Ba4Cu2O7 (P21/c) by r2SCAN meta-GGA -> m*h,b 3.4 m0, mh* (8° from a) 4.8 m0, hole effective mass at 8 degrees from the direction perpendicular to the ab plane 8.2 m0
intermetallic HfTiMnIn (No. 99) by r2SCAN meta-GGA -> C11 143 GPa, C12 53.4 GPa, C13 74.7 GPa, C33 157 GPa, C44 53.5 GPa, C66 66.3 GPa
Sr2CaRh4Sb3 (P-4m2) by r2SCAN meta-GGA -> unscreened Drude plasma frequency ħω_p 2.69 eV, smallest principal value of unscreened ħω_p 2.58 eV, lowest plasmon energy ħω_pl 13.44 eV, solar absorptance of an opaque sample 49 %, daylight transmittance of a 10 nm film 36 %, hyperbolic spectral bandwidth Δ(ħω) 0.00 eV
intermetallic FeSn (No. 51) by r2SCAN meta-GGA -> Fe 3d projected DOS at the Fermi level (states/eV per Fe atom) 0.54, Sn 5s projected DOS at the Fermi level (states/eV per Sn atom) 0.076, Sn 5p projected DOS at the Fermi level (states/eV per Sn atom) 0.29